Simulation summary

compound & space group & case & functional & result \\
\hline
Co$_3$Fe$_4$Pd & I4/mmm & - & LDA & density of states within about 0.4 eV of the Fermi energy 1.055 states/eV per atom; spin polarization near E$_F$ -50.45 %; highest spin moment of any atom 2.646 μ_B \\
BaO$_3$Zr & I4/mcm & strontium-on-zirconium substitution (SrZr), sublattice concentration 1/8 & r²SCAN & net spin magnetic moment per cell 2 μ_B; highest spin moment of any atom 0.227 μ_B \\
Bi$_2$InO$_6$Y & Pc & - & MACE-MPA-0 (machine-learned potential) & volume per atom 15 Å³ per atom \\
Pt3PdS8 & R-3m & sheet, 1 layer & r²SCAN+D3(BJ) & ΔH$_f$ -0.4 eV atom⁻¹ \\